Computed values

DD-RSH-CAM gives the As_{Al} defect in magnesium aluminate spinel a nearest-neighbour As–O distance, charge state +2 of 1.82 angstrom, an arsenic displacement from the lattice site in the +2 charge state of 0.00 angstrom, a nearest-neighbour As–O distance, charge state 0 of 2.09 angstrom, an arsenic displacement from the lattice site in the 0 charge state of 0.00 angstrom, a nearest-neighbour As–O distance, charge state -2 of 2.14 angstrom and an arsenic displacement from the lattice site in the -2 charge state of 0.00 angstrom.